First-principles data

| compound | system | method | remark | result |
|---|---|---|---|---|
| Si(100)-(2×1) surface with one OH and one H per dimer and all OH groups aligned on one side of the row | reaction Ru(tmm)(CO)3 → Ru(tmm)(CO)2* + CO (Ru(tmm)(CO)3 = tricarbonyl(trimethylenemethane)ruthenium), 1.18 nm² of surface per supercell | ωB97M-V//r2SCAN+rVV10 | not checked against measurements | reaction energy to the adsorbed products, relative to the separated reactants 0.52 eV; overall energy change of reaction from isolated reactants to isolated products 0.72 eV; product desorption energy 0.19 eV |
| a-Si$_{3}$N$_{4}$ with an areal density of 4.3 per nm² for NH$_{2}$ and 4.3 per nm² for NH | tetrakis(dimethylamido)hafnium adsorbed on a full inhibitor layer of octylphosphonic acid (bound by OctPO3H2 + NH2* → PC8H18O3* + NH3; 4.3 per nm²), 1.16 nm² of surface per supercell | ωB97M-V//r2SCAN+rVV10 | not checked against measurements; one patch of a glass that a learned potential made; the slab has a lower form | molecular adsorption energy, E(surface + molecule) − E(surface) − E(molecule) -0.73 eV |
| hydroxylated hexagonal La$_{2}$O$_{3}$(0001) (10.0 OH/nm²) | tetrakis(dimethylamido)hafnium adsorbed on a full inhibitor layer of butanethiol (bound by BuSH + OH* → C4H9S* + H2O; 5.8 per nm²), 1.20 nm² of surface per supercell | rev-vdW-DF2//r2SCAN+rVV10 | not checked against measurements; the slab has a lower form; the surface has many forms, and lower ones may exist | molecular adsorption energy, E(surface + molecule) − E(surface) − E(molecule) -0.54 eV |
| amorphous WO$_{3}$ with 4.1 OH/nm² (model of the native oxide on W) | reaction MoCl5 → MoCl4* + Cl* at a full inhibitor layer of ethanol (bound by EtOH + OH* → C2H5O* + H2O; 3.4 per nm²), less one molecule per cell,, cell footprint 1.46 nm², gas pressure set to 10 Pa | transition-state theory on HSE06-D3(BJ)//r2SCAN+rVV10 | not checked against measurements; a lower path may exist; one patch of a glass that a learned potential made; the top may be a constrained point on the way into the layer; with estimated vibrations | lg(k/s⁻¹) for the reaction starting from the adsorbed state, 400 °C 10.3 |
| hydroxylated rutile-type SnO$_{2}$(110) with 4.7 μ1-OH and 4.7 μ2-OH per nm² | reaction O-H* + Ru(dmbd)(CO)3 → O-Ru(CO)3(dmbd·H)* (Ru(dmbd)(CO)3 = tricarbonyl(2,3-dimethylbutadiene)ruthenium), 1.29 nm² of surface per supercell | optB88-vdW//r2SCAN+rVV10 | r2SCAN+rVV10 missed its lab check on barriers; other bonds change too; sensitive to the slab's thickness; the saddle may be that of another motion | ΔE‡ (from the adsorbed state) 1.10 eV; E$_{TS}$ relative to the separated reactants 0.32 eV |
| Cu (110), bare | MoCl5 adsorbed on a full inhibitor layer of (dimethylamino)trimethylsilane (bound by SiMe3(NMe2) → SiC5H14N* + ½ H2; 1.9 per nm²), 1.08 nm² of surface per supercell | transition-state theory on optB88-vdW//r2SCAN+rVV10 | not checked against measurements; the inhibitors move aside, over an unknown barrier; with estimated vibrations | molecular desorption activation energy from the local Arrhenius slope at 400 °C 2.68 eV; log10[k$_{des}$,mol (s⁻¹)] at 250 °C -7.5; log10[k$_{des}$,mol (s⁻¹)] at 400 °C -1.8; log10[k$_{des}$,mol (s⁻¹)] at 550 °C 1.9 |
| distorted bare cubic TaN(100) surface | dicarbonyl(cyclopentadienyl)(ethyl)ruthenium adsorbed, 1.54 nm² of surface per supercell | r2SCAN+rVV10 | a structure isn't fully relaxed; the ideal slab's distortion is peculiar to this cell | shortest carbon–tantalum distance, from the molecule to the surface 2.17 angstrom; shortest oxygen–tantalum distance, from the molecule to the surface 2.13 angstrom; adsorption-induced elongation of the molecule's longest-stretched C-O bond 9 %; Bader charge of the adsorbate -1.46 e |
| amorphous HfO$_{2}$ film surface with an areal OH density of 6.7/nm² | reaction Hf(NO3)4 → Hf(NO3)3* + NO3* at a full inhibitor layer of aniline (bound by aniline + OH* → C6H6N* + H2O; 4.2 per nm²), 1.19 nm² of surface per supercell | rev-vdW-DF2//r2SCAN+rVV10 | not checked against measurements; a higher saddle may lie on the way; from a constrained structure, not a true saddle; one patch of a glass that a learned potential made | E$_{TS}$ relative to the separated reactants 2.39 eV; change in transition-state energy on inhibition, inhibited minus uninhibited, most favourable site on each surface 4.14 eV |
| Cu$_{2}$O(100) with 5.6 bridging OH/nm² standing in for copper's native oxide, carrying the product of the reaction O-H* + WF$_{6}$ → O-WF$_{5}$* + HF | reaction WF5* + H2 → WHF4* + HF, 1.43 nm² of surface per supercell | optB88-vdW//r2SCAN+rVV10 | not checked against measurements; the path was followed in a higher electronic state | ΔE‡ (from the adsorbed state) 1.66 eV; E$_{TS}$ relative to the separated reactants 1.56 eV; reaction energy to the adsorbed products, relative to the separated reactants 1.22 eV; product desorption energy 0.48 eV |
| W (110), bare | HfCl4 adsorbed on a full inhibitor layer of acetone (bound by acetone → C3H5O* + ½ H2; 4.7 per nm²), less one molecule per cell,, 1.48 nm² of surface per supercell | transition-state theory on optB88-vdW//r2SCAN+rVV10 | not checked against measurements; with estimated vibrations | molecular desorption activation energy from the local Arrhenius slope at 250 °C 0.66 eV; log10[k$_{des}$,mol (s⁻¹)] at 150 °C 8.5; log10[k$_{des}$,mol (s⁻¹)] at 250 °C 10.1; log10[k$_{des}$,mol (s⁻¹)] at 350 °C 11.1 |
| clean TiN (100) facet | reaction W(CO)6 → W(CO)5* + CO* at a full inhibitor layer of aniline (bound by aniline → C6H6N* + ½ H2; 4.5 per nm²), 1.78 nm² of surface per supercell | r2SCAN+rVV10 | not checked against measurements; an unconfirmed saddle | E$_{TS}$ relative to the separated reactants 2.06 eV; change in transition-state energy on inhibition, inhibited minus uninhibited, most favourable site on each surface 3.21 eV |
| Ru (0001), bare | reaction Ir(acac)3 → C15H20IrO6* + H* (by C-H scission; Ir(acac)3 = tris(acetylacetonato)iridium) at a full inhibitor layer of (dimethylamino)trimethylsilane (bound by SiMe3(NMe2) → SiC5H14N* + ½ H2; 1.9 per nm²), less one molecule per cell,, cell footprint 1.57 nm², gas pressure set to 10 Pa | transition-state theory on r2SCAN+rVV10 | not checked against measurements; with estimated vibrations | Arrhenius activation energy referenced to the adsorbed state at 250 °C 0.04 eV; log10 of the prefactor of the reaction from the adsorbed state in s⁻¹ at 250 °C 13.1; lg(k/s⁻¹) for the reaction starting from the adsorbed state, 250 °C 12.7; log10 of the rate constant of the reverse reaction in s⁻¹ at 250 °C 9.4; log10 of the reactive sticking coefficient at 250 °C 0.0 |
| bare TiSi$_{2}$ (C54) (001) | reaction C4H12NSi* → CH3* + C3H9NSi* at a full inhibitor layer of bis(dimethylamino)dimethylsilane (bound by SiMe2(NMe2)2 → SiC4H12N* + C2H6N*; 1.3 per nm²), 1.57 nm² of surface per supercell | optB88-vdW//r2SCAN+rVV10 | r2SCAN+rVV10 missed its lab check on layers' densities and losses; the products may lie far above their lowest places; the slab has a lower form | reaction energy to the adsorbed products 0.52 eV |
| Mo native oxide, modeled as a-MoO$_{3}$ with 4.1 OH/nm² | reaction O-H* + Mo(MeCp)(CO)2(NO) → O-Mo(CO)2(NO)* + MeCpH (Mo(MeCp)(CO)2(NO) = dicarbonyl(methylcyclopentadienyl)(nitrosyl)molybdenum), 1.46 nm² of surface per supercell | rev-vdW-DF2//r2SCAN+rVV10 | not checked against measurements; one patch of a glass that a learned potential made | reaction energy to the adsorbed products, relative to the separated reactants -0.79 eV |
| Mo (110), bare | MoO2Cl2 adsorbed on a full inhibitor layer of (dimethylamino)dimethyl(3,3,3-trifluoropropyl)silane (bound by SiMe2(C2H4CF3)(NMe2) → SiC7H15NF3* + ½ H2; 2.0 per nm²), 1.54 nm² of surface per supercell | rev-vdW-DF2//r2SCAN+rVV10 | not checked against measurements; the adsorbed precursor is ionized, so this holds only at about one per cell | molecular adsorption energy, E(surface + molecule) − E(surface) − E(molecule) -0.71 eV |
| amorphous SiO2 with 4.1 OH per nm² | reaction O-[C3H9Si]* + Ta(NtBu)(NMe2)3 → O-Ta(NtBu)(NMe2)2* + [C3H9Si]NMe2 (Ta(NtBu)(NMe2)3 = (tert-butylimido)tris(dimethylamido)tantalum) at a full inhibitor layer of (dimethylamino)trimethylsilane (bound by SiMe3(NMe2) + H* → SiC3H9* + C2H7N; 2.8 per nm²), 1.45 nm² cell | rev-vdW-DF2//r2SCAN+rVV10 | not checked against measurements; from a constrained structure, not a true saddle; one patch of a glass that a learned potential made; the slab has a lower form | E$_{TS}$ relative to the separated reactants 2.08 eV; ΔE‡ (from the adsorbed state) 2.68 eV |
| wurtzite CoO(0001) with 5.7 bridging OH per nm² (a model of cobalt's native oxide) versus amorphous SiO2 with 4.1 OH per nm² | initial uptake of Hf(NO3)4 with no inhibitor, precursor at 10 Pa | transition-state theory on HSE06-D3(BJ)//r2SCAN+rVV10 (no better than guessing on published processes) | r2SCAN+rVV10 missed its lab check on sticking probabilities; first steps on ideal surfaces, not a film's selectivity; one patch of a glass that a learned potential made; the slab has a lower form; this approach missed its lab check on selectivity; uptake on oxidised Co may be too high | lg of the uptake rate on surface-oxidised Co relative to that on SiO$_{2}$, at 150 °C 3.4; lg of the uptake rate on surface-oxidised Co relative to that on SiO$_{2}$, at 250 °C 4.0; lg of the uptake rate on surface-oxidised Co relative to that on SiO$_{2}$, at 350 °C 4.3 |
| disordered RuO$_{2}$ layer on Ru(0001), with 3.8 OH per nm² (a model of ruthenium's native oxide) | HfCl4 adsorbed on a full inhibitor layer of butanethiol (bound by BuSH + OH* → C4H9S* + H2O; 3.8 per nm²), less one molecule per cell,, 1.57 nm² of surface per supercell | optB88-vdW//r2SCAN+rVV10 | not checked against measurements; includes a rearrangement of the surface; its electronic state is in doubt; one patch of a glass that a learned potential made; the reference layer relaxed to a lower form | molecular adsorption energy, E(surface + molecule) − E(surface) − E(molecule) -1.58 eV |
| amorphous Al$_{2}$O$_{3}$ film surface with an areal OH density of 7.2/nm² | reaction O-H* + SiMe2(NMe2)2 → O-SiMe2(NMe2)* + HNMe2 (SiMe2(NMe2)2 = bis(dimethylamino)dimethylsilane), 1.11 nm² of surface per supercell | HSE06-D3(BJ)//r2SCAN+rVV10 | not checked against measurements; one patch of a glass that a learned potential made; the slab has a lower form | reaction energy to the adsorbed products, relative to the separated reactants -1.61 eV; product desorption energy 0.47 eV |
| Co (0001), bare | reaction [C5H14NSi]* + CoCp(CO)2 → C5H5* + [C5H14NSi]Co(CO)2* (CoCp(CO)2 = dicarbonyl(cyclopentadienyl)cobalt) at a full inhibitor layer of (dimethylamino)trimethylsilane (bound by SiMe3(NMe2) → SiC5H14N* + ½ H2; 2.0 per nm²), less one molecule per cell,, cell footprint 1.47 nm², gas pressure set to 10 Pa | transition-state theory on rev-vdW-DF2//r2SCAN+rVV10 | not checked against measurements; from a constrained structure, not a true saddle; with estimated vibrations | log10 of the site-normalized net reaction rate in s⁻¹ at 150 °C, with competing channels neglected -18.1; log10 of the site-normalized net reaction rate in s⁻¹ at 250 °C, with competing channels neglected -12.1; log10 of the site-normalized net reaction rate in s⁻¹ at 350 °C, with competing channels neglected -8.1 |
| Ir (111), bare | tricarbonyl(trimethylenemethane)ruthenium adsorbed on a full inhibitor layer of aniline (bound by aniline → aniline*; 1.3 per nm²), 1.59 nm² of surface per supercell | transition-state theory on optB88-vdW//r2SCAN+rVV10 | not checked against measurements; with estimated vibrations | molecular desorption activation energy from the local Arrhenius slope at 250 °C 0.82 eV; log10[k$_{des}$,mol (s⁻¹)] at 150 °C 9.1; log10[k$_{des}$,mol (s⁻¹)] at 250 °C 11.0; log10[k$_{des}$,mol (s⁻¹)] at 350 °C 12.2 |
| bare W$_{2}$N(001) (tetragonal, β-Mo$_{2}$N-type) | reaction Ru(tmm)(CO)3 → C7H5O3Ru* + H* (by C-H scission, on the surface's metal atoms; Ru(tmm)(CO)3 = tricarbonyl(trimethylenemethane)ruthenium), 1.46 nm² of surface per supercell | optB88-vdW//r2SCAN+rVV10 | r2SCAN+rVV10 missed its lab check on barriers; its electronic state is in doubt; the adsorbed molecule has a nearly broken bond; the slab has a lower form | ΔE‡ (from the adsorbed state) 0.61 eV |
| amorphous Ta$_{2}$O$_{5}$ film surface with an areal OH density of 4.7/nm² | MoCl5 adsorbed on a full inhibitor layer of trimethoxy(propyl)silane (bound by Si(nPr)(OMe)3 + H* → SiC5H13O2* + CH4O; 1.6 per nm²), less one molecule per cell,, cell footprint 1.27 nm², gas pressure set to 10 Pa | transition-state theory on HSE06-D3(BJ)//r2SCAN+rVV10 | not checked against measurements; one patch of a glass that a learned potential made; the slab has a lower form; with estimated vibrations | log₁₀ of the equilibrium fractional surface coverage of the undissociated molecule at 400 °C, reactions excluded -2.1 |
| Si$_{0.5}$Ge$_{0.5}$(100) with Si–Ge dimers each carrying OH on the Si and H on the Ge, the OH alternating sides along the row | reaction O-[C3H9Si]* + Ru(EtCp)2 → O-Ru(EtCp)* + [C3H9Si]EtCp (Ru(EtCp)2 = bis(ethylcyclopentadienyl)ruthenium) at a full inhibitor layer of (dimethylamino)trimethylsilane (bound by SiMe3(NMe2) + H* → SiC3H9* + C2H7N; 3.3 per nm²), 1.22 nm² of surface per supercell | optB88-vdW//r2SCAN+rVV10 | not checked against measurements; from a constrained structure, not a true saddle; one random arrangement of the alloy | E$_{TS}$ relative to the separated reactants 5.72 eV; ΔE‡ (from the adsorbed state) 6.47 eV |
| H-passivated 4H-SiC(0001) with one H atom per top-layer Si | reaction Si-H* + RuO4 → Si-(RuO4·H)*, cell footprint 0.98 nm², gas pressure set to 10 Pa | transition-state theory on r2SCAN+rVV10 | this method missed its lab check on sticking probabilities; on the hexagonally stacked one of this polytype's two terraces; with estimated vibrations | Arrhenius activation energy referenced to the adsorbed state at 250 °C 0.44 eV; log10 of the prefactor of the reaction from the adsorbed state in s⁻¹ at 250 °C 12.0; lg(k/s⁻¹) for the reaction starting from the adsorbed state, 250 °C 7.8; log10 of the rate constant of the reverse reaction in s⁻¹ at 250 °C -16.1; log10 of the reactive sticking coefficient at 250 °C -5.4 |
| amorphous InGaZnO$_{4}$ film surface with an areal OH density of 6.9/nm² | reaction O-H* + Ru(tmm)(CO)3 → O-Ru(CO)3(tmm·H)* (Ru(tmm)(CO)3 = tricarbonyl(trimethylenemethane)ruthenium) at a full inhibitor layer of aniline (bound by aniline + OH* → C6H6N* + H2O; 4.3 per nm²), less one molecule per cell,, cell footprint 1.16 nm², gas pressure set to 10 Pa | transition-state theory on optB88-vdW//r2SCAN+rVV10 | not checked against measurements; one patch of a glass that a learned potential made; other bonds change too; the product can fall back, so it assumes a further step that takes 1 s; the slab has a lower form; with estimated vibrations | log10 of the site-normalized net reaction rate in s⁻¹ at 150 °C, with competing channels neglected -16.7; log10 of the site-normalized net reaction rate in s⁻¹ at 250 °C, with competing channels neglected -16.2; log10 of the site-normalized net reaction rate in s⁻¹ at 350 °C, with competing channels neglected -15.8 |
| bare CoSi2(111), ending in a Si-Co-Si trilayer | MoO2Cl2 adsorbed on a full inhibitor layer of butanethiol (bound by BuSH → C4H9S* + H*; 3.6 per nm²), less one molecule per cell,, 1.10 nm² cell, gas at 10 Pa | transition-state theory on r2SCAN+rVV10 | not checked against measurements; with estimated vibrations | log₁₀ of the equilibrium fractional surface coverage of the undissociated molecule at 400 °C, reactions excluded 0.0 |